[r²SCAN+rVV10] clean Ru(0001), reaction Ru(tmm)(CO)3 → Ru(tmm)(CO)2* + CO* (Ru(tmm)(CO)3 = tricarbonyl(trimethylenemethane)ruthenium) at a full inhibitor layer of 1,2-ethanedithiol (bound by ethanedithiol → C2H5S2* + ½ H2; 3.2 per nm²), less one molecule per cell,, lateral cell area: 1.57 nm² (remark: not checked against measurements; an unconfirmed saddle; other bonds change too): transition-state level, with the zero of energy at the separated reactants = -1.66 eV, surface reaction barrier starting from the adsorbed state = 1.34 eV, TS energy on the inhibited surface relative to that on the uninhibited surface, each at its best site = 2.28 eV
[transition-state theory on r²SCAN+rVV10] clean Cu(111), reaction Ta(NMe2)5 → Ta(NMe2)4* + NMe2* (Ta(NMe2)5 = pentakis(dimethylamido)tantalum) at a full inhibitor layer of aniline (bound by aniline → C6H6N* + ½ H2; 5.4 per nm²), 10 Pa gas pressure, 1.48 nm² cell (remark: not checked against measurements; a higher saddle may lie on the way; a surface atom is drawn up, over an unknown barrier; an unconfirmed saddle; with estimated vibrations): Arrhenius activation energy of the surface reaction starting from the adsorbed state at 250 °C = 2.93 eV, log10 A (s⁻¹), reaction from the adsorbed state, 250 °C = 14.1, log10 of the rate constant from the adsorbed state in s⁻¹ at 250 °C = -14.1, log₁₀ of the forward reaction rate per surface site (s⁻¹) at 250 °C, back reaction ignored = -24.7
[optB88-vdW//r²SCAN+rVV10] bare (100) face of TiN, reaction [C8H17S]* + MoCl5 → Cl* + [C8H17S]MoCl4 at a full inhibitor layer of 1-octanethiol (bound by OctSH → C8H17S* + ½ H2; 5.6 per nm²), less one molecule per cell,, lateral cell area: 1.78 nm² (remark: not checked against measurements; the reference layer relaxed to a lower form): reaction energy from the separated reactants to the separated products = 0.46 eV
[transition-state theory on rev-vdW-DF2//r²SCAN+rVV10] clean, unfunctionalized surface of amorphous HfO2, reaction MoF6 → MoF5* + F*, 10 Pa gas pressure, 1.19 nm² cell (remark: this method missed its lab check on sticking probabilities; a higher saddle may lie on the way; a lower, reacted state exists; an upper limit; no saddle was found; one patch of a glass that a learned potential made): log10 of the reactive sticking coefficient at 250 °C = 0.0
[optB88-vdW//r²SCAN+rVV10] a-SiO2 (4.1 OH/nm²), reaction [C8H17O3P]H* + MoO2Cl2 → [C8H17O3P]MoO2Cl* + HCl at a full inhibitor layer of octylphosphonic acid (bound by OctPO3H2 + OH* → PC8H18O3* + H2O; 4.1 per nm²), lateral cell area: 1.45 nm² (remark: not checked against measurements; a chelated product may be lower; one patch of a glass that a learned potential made; the slab has a lower form): energy change of reaction from isolated reactants to adsorbed products = 0.12 eV
[rev-vdW-DF2//r²SCAN+rVV10] bare W(110), reaction Ru(EtCp)2 → C14H17Ru* + H* (by C-H scission; Ru(EtCp)2 = bis(ethylcyclopentadienyl)ruthenium) at a full inhibitor layer of butanethiol (bound by BuSH → C4H9S* + ½ H2; 6.1 per nm²), 1.48 nm² cell (remark: not checked against measurements; from a constrained structure, not a true saddle): transition-state level, with the zero of energy at the separated reactants = 5.84 eV, surface reaction barrier starting from the adsorbed state = 6.24 eV, TS energy on the inhibited surface relative to that on the uninhibited surface, each at its best site = 9.29 eV
[rev-vdW-DF2//r²SCAN+rVV10] Mo(110), with half a layer of O in threefold hollows (2×1), reaction Ru(tmm)(CO)3 → Ru(tmm)(CO)2* + CO* (Ru(tmm)(CO)3 = tricarbonyl(trimethylenemethane)ruthenium) at a full inhibitor layer of (dimethylamino)trimethylsilane (bound by SiMe3(NMe2) → SiC3H9* + C2H6N*; 1.1 per nm²), less one molecule per cell,, 1.82 nm² cell (remark: not checked against measurements): transition-state level, with the zero of energy at the separated reactants = -0.57 eV, TS energy on the inhibited surface relative to that on the uninhibited surface, each at its best site = -0.35 eV, energy change of reaction from isolated reactants to adsorbed products = -0.91 eV
[transition-state theory on optB88-vdW//r²SCAN+rVV10] amorphous Al2O3 with 7.2 OH per nm², reaction O-[C3H9Si]* + MoO2(acac)2 → O-MoO(acac)2(O[C3H9Si])* (MoO2(acac)2 = bis(acetylacetonato)dioxomolybdenum) at a full inhibitor layer of (dimethylamino)trimethylsilane (bound by SiMe3(NMe2) + H* → SiC3H9* + C2H7N; 2.7 per nm²), 1.11 nm² cell, gas at 10 Pa (remark: not checked against measurements; one patch of a glass that a learned potential made; the slab has a lower form; with estimated vibrations): log10 of the rate constant from the adsorbed state in s⁻¹ at 250 °C = -7.6
[transition-state theory on optB88-vdW//r²SCAN+rVV10] amorphous Si3N4, surface groups: 4.3 NH2/nm² + 4.3 NH/nm², reaction C4H11O3Si* + H2O → Si(nBu)(OH)3 + OH* at a full inhibitor layer of butyltrihydroxysilane (bound by Si(nBu)(OH)3 + NH2* → SiC4H11O3* + NH3; 3.4 per nm²), 10 Pa gas pressure, 1.16 nm² cell (remark: r2SCAN+rVV10 missed its lab check on layers' densities and losses; its edge-sharing tetrahedra may be unusually reactive; one patch of a glass that a learned potential made; the slab has a lower form): Arrhenius activation energy of the surface reaction starting from the adsorbed state at 250 °C = 1.72 eV, log10 of the rate constant from the adsorbed state in s⁻¹ at 250 °C = -4.8, decadic logarithm of the reverse reaction rate constant, k in s⁻¹, at 250 °C = 1.0, Ea for desorption of the gaseous product (Arrhenius, 250 °C) = 1.33 eV, decadic logarithm of the rate constant for release of the gaseous product from the surface in s⁻¹ at 250 °C = 7.1, log10 of the reactive sticking coefficient at 250 °C = -16.9